First-principles data

* Zn2O(SO4) (C2/m), (20-1) surface plane, 2 O termination above O, from the bulk band edges: hybrid DFT (HSE06) conduction band minimum below the vacuum level 3.39 eV
* Sr2Cu2CoO2S2 (I4/mmm), (103) surface plane, a half-occupied layer of OS2 termination above Cu, from the bulk band edges: DFT (r2SCAN) conduction band minimum below the vacuum level 3.00 eV
* vanadium(V) oxide (Pnma), (001) surface plane, V termination above 2 O (out of VO2), O, V (out of VO2) and 2 O, from the bulk band edges: r2SCAN+rVV10 conduction band minimum below the vacuum level 5.50 eV; vs experiment: V2O5 (Pmmn): electron affinity 6.46 eV
* CdSb2 (Pna21), (110) surface plane, Cd termination above CdSb2, from the bulk band edges: hybrid DFT (HSE06) conduction band minimum below the vacuum level 3.50 eV
* Nb9VO25 (I-4), (100) surface plane, O termination above Nb (out of NbO), O (out of NbO2), a half-occupied layer of O, NbO (out of NbO2), O (out of NbO) and O, from the bulk band edges: hybrid DFT (HSE06) conduction band minimum below the vacuum level 3.59 eV
* Ag2ScGaSe4 (I-4), (110) surface, ending in AgGaSe2 over Se, from the bulk band edges: hybrid DFT (HSE06) conduction band minimum below the vacuum level 4.14 eV
* BaZn(CN2)2 (Pbca), (100) surface plane, Zn termination above N, from the bulk band edges: DFT (r2SCAN) conduction band minimum below the vacuum level 1.09 eV
* ordered BaTe0.5Se2.5 (Cm), (110) surface plane, Se termination above BaSe2, from the bulk band edges: r2SCAN+rVV10 conduction band minimum below the vacuum level 4.25 eV
* FeAl2F9 (P-3m1), (0001) surface plane, a half-occupied layer of F termination above Al, from the bulk band edges: hybrid DFT (HSE06) conduction band minimum below the vacuum level 7.36 eV
* Nd2Co(SO4)2(TeO3)2 (P-1), (010) surface plane, O termination above O and O, from the bulk band edges: r2SCAN+U (remark: 4f levels left out) conduction band minimum below the vacuum level 3.21 eV
* Cs3Nb2Br9 (P63/mmc), (10-10) surface, ending in Br over half a plane of Cs and 4 Br, from the bulk band edges: r2SCAN+rVV10 conduction band minimum below the vacuum level 3.66 eV
* Ag7PS6 (P213), (111) surface plane, S (out of Ag3S) termination above 3 Ag and Ag, from the bulk band edges: hybrid DFT (HSE06) conduction band minimum below the vacuum level 4.00 eV